Calculated properties

crystal	case	theory	remark	Bader charge of the attacked C [e]	Bader charge of the leaving C [e]
a-C:H (36 at.% H, C₉₆H₅₄)	reaction C-C + HBr → C-Br + H-C of one molecule with one C-C bond, at one 1.57 Å bond picked as typical, with the attacked C bonded to 1 H and 3 C, and the leaving C to 4 C at angles of 98°, 104° and 121° to the bond, before the molecule comes	r2SCAN+rVV10	the glass is a bond-switching model	0.02	0.00